First-principles data

| formula | space group | method | formation energy per atom [eV atom⁻¹] |
|---|---|---|---|
| Y2ScPd9 | P4/mmm | r²SCAN | -0.87 |
| Ca2Pt6GeP | Pmmn | r²SCAN | -0.84 |
| AtK₄O₅ | I4, No. 79 | r²SCAN | -1.24 |
| ClCs₂F | R-3m, No. 166 | r²SCAN+rVV10 | -2.59 |